Computed values

Q: What does ωB97M-V//ωB97X-D3(BJ) give for the gas-phase dissociative electron attachment e⁻ + MnCp(CO)2(CNMe) → MnCp(CO)2 + CNMe⁻ (as loosely held pieces) (CNMe: methyl isocyanide) (remark: not checked against measurements; the double hybrid and the other functionals disagree; a ground state's spin is unsure)?
A: The 0 K thermochemical threshold energy is 2.04 eV.